Compound; Symmetry; System; Method; Remark; Result
wurtzite GaN; P63mc; Fe on Ga's site next to Ge on Ga's site, charge +1, spin 5/2, about Cs symmetry, nucleus: Ga with 4 N at 1.94 to 1.95 Å, 3.19 Å from the atom with the most spin, mean of 2 alike; r²SCAN on HSE06 geometries; -; "nuclear quadrupole coupling constant (NQCC) of gallium-69 -2.70 MHz; atomic spin population (Voronoi partitioning) 0.011 electrons"
beta-Ga2O3; No. 12; As dopant on a Ga site, charge +1, spin 1/2, on the Ga site with 4 O at a mean 1.84 Å, about Cs symmetry, nucleus: Ga with 6 O at 1.92 to 2.11 Å, 3.54 Å from the atom with the most spin, mean of 2 alike; HSE06 hybrid DFT; this charge is never the stable one; "nuclear quadrupole coupling constant (NQCC) of gallium-69 18.6 MHz; asymmetry parameter of the electric-field-gradient (EFG) tensor 0.81; atomic spin population (Voronoi partitioning) 0.006 electrons; s-orbital spin population in the atom's PAW sphere 0.003 electrons; integrated p spin density inside the atomic PAW sphere 0.003 electrons; d-orbital spin population in the atom's PAW sphere 0.001 electrons"